First-principles data

Formula & System & Method & Remark & Energy of mixing from GeCrTe3 and SnCrTe3 as such sheets [meV/atom] \\
\hline
SnGeCr$_{2}$Te$_{6}$ & 2D form & revTPSS & doubtful: it includes the strain energy of another functional's geometry & 3.525 \\